thallium interstitial in methylated silica glass (SiCOH) with two methyls per three silicon atoms, charge state q = +2, lowest-energy site per supercell, averaged over supercells | r2SCAN (remark: this method missed its lab check; the glass is a bond-switching model; charge or spin leaves the guest in some cells) | nearest-neighbour distance from Tl: 2.75 Å
the gas-phase reaction IrCp(CO)2 → Ir(CO)2 + Cp | a collision-limit estimate on ωB97M-V//PBE0-D3(BJ) with Lindemann falloff (remark: not checked against measurements; spin-orbit coupling is treated only roughly) | log10(k$_{max}$ / s⁻¹) at 300 °C in 100 Pa N$_2$, with k$_{max}$ an upper bound on the rate constant: -15.7
the gas-phase dissociation SiFBr2I → SiFBrI + Br | CCSD(T)//ωB97X-D3(BJ) (remark: not checked against measurements) | BDE(0 K): 3.85 eV
CoSi2 (Fm-3m), Pd on Co's site | r²SCAN + defect scattering theory (remark: not checked against measurements) | specific residual resistivity (dilute limit): 4.22 μΩ cm per at.%
α-cristobalite SiO2(101) with 4.9 single silanols per nm², C atom (in C10H23MoN3; bonded to 2 H and N) of the adsorbed product of the step O-Mo(NtBu)2(NMe2)* + O → O-Mo(NtBu)2(NMeCH2)* + OH (earlier: Mo(NtBu)2(NMe2)2 binds at O-H and loses NMe2 as HNMe2), coverage 0.61 per nm² | r²SCAN ΔSCF on r²SCAN+rVV10 geometries (remark: not checked against measurements; the product may have lower forms) | initial-state part of the C 1s shift (relative to C bonded to 3 H and N in gaseous Mo(NtBu)2(NMe2)2): 2.03 eV
amorphous 1:2:1 indium-gallium-zinc oxide, O atom (bonded to 2 In and 1 Ga at 1.86 to 2.13 Å) (the higher in coupling of 2 such), pristine, quenched model 4 | r²SCAN with semicore states (remark: such values missed their lab check; a learned potential made the glass) | ¹⁷O quadrupolar coupling constant C_Q: 6.66 MHz
Mo(111) with adsorbed cyclo-C(CHCH$_2$)CHCH(O)CHCHCH | optB88-vdW//rev-vdW-DF2 (remark: the same calculation in rev-vdW-DF2 missed its lab check) | formation energy (gas-phase references: CH$_4$, H$_2$O, H$_2$): 5.61 eV
wurtzite GaN (P63mc), Ga on N's site, charge -1, spin 1/2, about Cs symmetry, nucleus: Ga with 3 N at 1.94 to 1.99 Å and 1 Ga at 2.22 Å, 2.22 Å from the atom with the most spin, mean of 2 alike | r²SCAN on HSE06 geometries (remark: the isotropic part lacks core polarization; in a test radical the isotropic part was over 25% off the all-electron value) | ⁶⁹Ga isotropic hyperfine coupling: 203 MHz | ⁶⁹Ga anisotropic hyperfine parameter b (A∥ = a + 2b): 23.6 MHz